When Nb₃Si (100) [P4₂/n]/copper (100) [Fm3̄m] is calculated with r2SCAN+rVV10, the work of separation is 3.54 J/m², the shortest distance across is 2.35 Å and the contact potential is -0.964 eV.